Task: estimate the DFT (LDA) result for Sn₂AsBr (Pmn2₁) (+1% biaxial strain in the (010) plane) (remark: doubtful).
Answer: electron effective mass 0.20 m_0

Task: estimate the DFT (PBE) result for 8H-SiC (P63mc).
Answer: electron effective mass 0.38 m_0
In experiments on SiC (α, P63mc), the electron mass is 0.6 m_e (averaged effective mass).

Task: estimate the DFT (r2SCAN) result for ScNbO₄ (scandium niobate) (P-4m2) (remark: doubtful).
Answer: electron effective mass 0.68 m_0

Q: What does DFT (r2SCAN) give for ZnSnO₃ (zinc metastannate) (Pnma) (on the lattice of CdSnO3)?
A: The electron effective mass is 0.19 m_0.

Q: What does DFT (LDA) give for Na₃SbS₄ (sodium thioantimonate) (I-43m) (remark: doubtful)?
A: The electron effective mass is 0.73 m_0.

Task: estimate the DFT (r2SCAN) result for HfSiC₂ (P3m1).
Answer: electron effective mass 0.62 m_0

Q: What does DFT (LDA) give for ordered AgTa₀.₅Nb₀.₅O₃ (R-3)?
A: The electron effective mass is 0.44 m_0.

Q: What does DFT (LDA) give for ordered Ge₀.₂₅Sn₀.₇₅O (P4mm) (on the lattice of CdSn3O4)?
A: The electron effective mass is 0.29 m_0.